Calculated properties

| crystal | symmetry | theory | ΔHf [eV atom⁻¹] |
|---|---|---|---|
| Ce₃CuZn₂Al₃ | P6̄2m | PBE | -0.3 |